DFT results

Within DFT (r2SCAN), the (110) surface of Ca3Al2Sn2SiO12 [I41/acd] is found to have a surface energy per unit area of 2.18 J/m2.